Calculated properties

Ge2BiGaTe5 (P3m1) (under uniaxial strain of +1% in the [1-100] direction) was studied in rev-vdW-DF2, where its atomic volume equals 29.3 Å³/atom.

LaTiFe4Si4 (C2/m) was studied in PBE, where its atomic volume equals 14.6 Å³/atom.

Within PBEsol, Li2SbBiO6 (R3) is found to have an atomic volume of 11.9 Å³/atom.

In2PAs (Pmn21) (under uniaxial strain of +1% in the [100] direction) was studied in SevenNet-0+D3(BJ) (machine-learned potential), where its atomic volume equals 26.9 Å³/atom.